Compound & Symmetry & Theory & Remark & Formation energy [eV per atom] \\
\hline
ScAuHg & P4/mmm & hybrid DFT (HSE06) & doubtful: it includes the strain energy of another functional's geometry & -0.6 \\